Computed values

an O vacancy near the interface of HfO2/SiO2 on Si0.75Ge0.25(001) strained to Si, 0.9 Å into the amorphous SiO2 from interface 1, the upper (001) face of Si0.75Ge0.25 against SiO2 by HISS (remark: one site in one model; shallow levels aren't counted) -> lowest-energy charge state over the entire Si0.75Ge0.25 bandgap 0.00 e
Si dangling bond (backed by three O) with added F near the interface of SiO2 on Si0.75Ge0.25(001) strained to Si, 3.6 Å into the a-SiO2 from interface 2 by HSE06 (remark: one site in one model; shallow levels aren't counted; a lower structure may be missing) -> lowest-energy charge state over the entire Si0.75Ge0.25 bandgap 0.00 e